DFT results

The He interstitial in Si2V (P6_222) (at 1 bar He, assuming no compound formation) was studied in DFT-r2SCAN (remark: not checked against measurements), where its log10 of the helium solubility (atoms per host atom) at 100 °C equals -77.9, its log10 of the helium solubility (atoms per host atom) at 400 °C equals -46.0 and its log10 of the helium solubility (atoms per host atom) at 800 °C equals -31.1.